Computed values

With PBEsol, we obtain for randomly placed Al vacancies in Al5W in P6322 (6.2 per 100 lattice sites, or 8% of the Al sites) (remark: many defects may have changed form on relaxing) a typical nearest-neighbour W–W separation of 4.76 angstrom, a typical nearest-neighbor distance from W to Al of 2.67 angstrom and a typical nearest-neighbour Al–Al separation of 2.69 angstrom.